Computed values

Q: What does r2SCAN give for intermetallic Ti3W (space group Fm-3m, #225) (at 600 K)?
A: The cubic forces at classical thermal displacements percent of harmonic is 23, the four phonon percent of heat carrying phonons scattering is 10 and the tunnelling percent of conductivity is 11.

Task: estimate the r²SCAN+SOC result for electron transport in terbium trihydride (TbH3) (space group P-3c1, #165) (remark: The undoped crystal's own electrons and holes change the coefficient by 10 μV/K or more up to 10¹⁹ per cm³ at 300 K, up to 10¹⁹ at 600 K and up to 10²⁰ at 900 K, and the second set's often at heavier doping and lower temperature too. Those values, of which some even have their sign reversed, hang on the gap, and on giving electrons and holes the same relaxation time. r2SCAN can close a real gap. In the DFT code and without spin-orbit coupling, HSE06 gives these bands a gap of 0.27 eV).
Answer: Seebeck coefficient at 600 K (doping 1e+18 per cm³) 10 μV/K, Seebeck coefficient at 600 K (doping 1e+19 per cm³) -43 μV/K and Seebeck coefficient at 600 K (doping 1e+20 per cm³) -107 μV/K